According to r2SCAN + spin-orbit coupling, barium antimonide (Ba₅Sb₄) (Cmce, orthorhombic) (remark: The undoped crystal's own electrons and holes change the coefficient by 10 μV/K or more up to 10¹⁹ per cm³ at 600 K and up to 10²⁰ at 900 K, and the second set's often at heavier doping and lower temperature too. Those values hang on the gap, and on giving electrons and holes the same relaxation time. r2SCAN usually makes a gap too narrow. HSE06 gives these bands a gap of 0.69 eV) has a undoped Seebeck coefficient (a, 300 K) of 312 μV/K, a undoped Seebeck coefficient (a, 600 K) of 191 μV/K, a undoped Seebeck coefficient (a, 900 K) of 189 μV/K, a undoped Seebeck coefficient (b, 300 K) of 240 μV/K, a undoped Seebeck coefficient (b, 600 K) of 75 μV/K and a undoped Seebeck coefficient (b, 900 K) of 1 μV/K. At the r2SCAN + spin-orbit coupling level, tungsten nickel boride (W₂NiB₂) (Immm, orthorhombic) (remark: The undoped crystal's own electrons and holes change the coefficient by 10 μV/K or more up to 10²¹ per cm³ at 300 K, up to 10²¹ at 600 K and up to 10²¹ at 900 K, and the second set's often at heavier doping and lower temperature too. Those values hang on the overlap, and on giving electrons and holes the same relaxation time. r2SCAN can close a real gap. HSE06 gives these bands no gap) shows a undoped Seebeck coefficient (c, 300 K) of -17 μV/K, a undoped Seebeck coefficient (c, 600 K) of -19 μV/K and a undoped Seebeck coefficient (c, 900 K) of -24 μV/K.